DFT results

Formula & Space group & Functional & n∞ & High-frequency dielectric constant & Real part of the complex refractive index at 589 nm & Optical birefringence (λ → ∞) & 589 nm birefringence & V-number \\
\hline
BaCa2PbCl8 & P2/m & r2SCAN+rVV10 shifted to the HSE06 gap & 1.76 & 3.09 & 1.79 & 0.032 & 0.033 & 32 \\